Simulation summary

Sb$_{3}$O$_{4}$F in P2/c by r2SCAN meta-GGA => energy above the hull (EAH) 15 meV/atom, atomization energy per atom 4.06 eV per atom, calculated density 5.64 g/cm^3, heat of formation with spin-orbit effects included -1.566 eV per atom